Q: What does r2SCAN+U give for Sr2Cu2CoAlO7 (Ima2)?
A: The electron DOS effective mass is 11 m_0, the 300 K effective density of conduction-band states N_C is 9e+20 cm^-3, the spacing of the two lowest conduction bands in the spin channel of the CBM is 0.00 eV, the effective hole mass is 5.5 m_0, the effective hole mass for density of states calculations is 5.0 m_0 and the effective density of states in the valence band at 300 K is 2.8e+20 cm^-3.

Task: estimate the r2SCAN+rVV10 result for K2HgPaI6 (R3).
Answer: electron mass m* in the basal (ab) plane 19 m_0 and m_e*[001] 14 m_0

Task: estimate the r2SCAN result for ZrNbC2 (R-3m).
Answer: B_0 271 GPa

Q: What does r2SCAN give for Ti8Cu3Ag (P4/mmm)?
A: The ΔH_f is -0.10 eV atom⁻¹.

Task: estimate the r2SCAN result for Ta2Mn5AlB2 (P4/mbm).
Answer: volume magnetization μ_0M 0.74 T and spin polarization at E_F -46 %

Q: What does r2SCAN+U give for Na₂CoGeO₄ (Pc, No. 7)?
A: The C11 is 104 GPa, the C12 is 42.6 GPa, the C13 is 66.4 GPa, the C22 is 109 GPa, the C23 is 80.4 GPa and the C33 is 121 GPa.

Task: estimate the r2SCAN+rVV10 result for RbPdHBr₆ (P1̄, No. 2).
Answer: electron effective mass 0.78 m_0

Task: estimate the r2SCAN result for Hg₂RhF₈ (P1̄, No. 2).
Answer: ⟨V_Bader⟩(Hg) 17.1 Å^3, ⟨V_Bader⟩(Rh) 10.5 Å^3 and ⟨V_Bader⟩(F) 13.5 Å^3